| Formula | Space group | Theory | B0 [GPa] | observed |
|---|---|---|---|---|
| TaNb2C3 | No. 160 | r²SCAN | 320 | - |
| beryllium aluminum oxide | No. 227 | r²SCAN | 228 | BeAl2O4 (chrysoberyl): bulk modulus = 242 GPa (single crystal, isothermal, K' assumed 4, diamond anvil cell XRD) |